1. Co3Ga2Ge [Cmmm, #65]: PBEsol+DMFT largest long-lived d-shell local moment in the paramagnetic state 0.317 μ_B, highest instantaneous on-site magnetic moment of the d electrons 1.373 μ_B
2. MnCu3Te4 [P-43m, #215], neutral vacant copper site, periodic cell with 32 atoms: PBEsol+DMFT largest long-lived d-shell local moment in the paramagnetic state 3.207 μ_B, highest instantaneous on-site magnetic moment of the d electrons 3.462 μ_B
3. MnFe3PtNi3 [P4mm, #99]: PBEsol+DMFT largest long-lived d-shell local moment in the paramagnetic state 3.452 μ_B, highest instantaneous on-site magnetic moment of the d electrons 3.621 μ_B
4. cubic Laves phase NbCo2: PBEsol+DMFT largest long-lived d-shell local moment in the paramagnetic state 0.259 μ_B, highest instantaneous on-site magnetic moment of the d electrons 1.755 μ_B
5. Ni5Ge [C2/m, #12], (100)-oriented surface, slab thickness = 7.4 Å: PBEsol+DMFT largest long-lived d-shell local moment in the paramagnetic state 0.302 μ_B, highest instantaneous on-site magnetic moment of the d electrons 1.020 μ_B, mass enhancement m*/m 2.057
6. VMnFeCo [F-43m, #216], (110)-oriented surface, slab thickness = 4.0 Å: PBEsol+DMFT largest long-lived d-shell local moment in the paramagnetic state 3.491 μ_B, highest instantaneous on-site magnetic moment of the d electrons 3.659 μ_B
7. Zr3TiMoC4 [Cm, #8]: PBEsol+DMFT largest long-lived d-shell local moment in the paramagnetic state 0.161 μ_B, highest instantaneous on-site magnetic moment of the d electrons 1.750 μ_B
8. WMn2Si [Fm-3m, #225], (110)-oriented surface, slab thickness = 4.1 Å: PBEsol+DMFT largest long-lived d-shell local moment in the paramagnetic state 0.945 μ_B, highest instantaneous on-site magnetic moment of the d electrons 2.164 μ_B, mass enhancement m*/m 1.975
9. FeRh3Al2 [P4/mmm, #123], manganese replacing iron, 1 of 4 replaced: PBEsol+DMFT largest long-lived d-shell local moment in the paramagnetic state 4.007 μ_B, highest instantaneous on-site magnetic moment of the d electrons 4.105 μ_B
10. Rb2Co2NiS4 [Fmmm, #69]: PBEsol+DMFT largest long-lived d-shell local moment in the paramagnetic state 1.074 μ_B, highest instantaneous on-site magnetic moment of the d electrons 1.532 μ_B
11. Ru3CoAl4 [P4/mmm, #123], neutral vacant aluminum site (8-fold site), periodic cell with 32 atoms: PBEsol+DMFT largest long-lived d-shell local moment in the paramagnetic state 0.214 μ_B, highest instantaneous on-site magnetic moment of the d electrons 1.442 μ_B
12. CoPt4Pd [P4/mmm, #123], (110)-oriented surface, slab thickness = 5.8 Å: PBEsol+DMFT largest long-lived d-shell local moment in the paramagnetic state 1.832 μ_B, highest instantaneous on-site magnetic moment of the d electrons 2.002 μ_B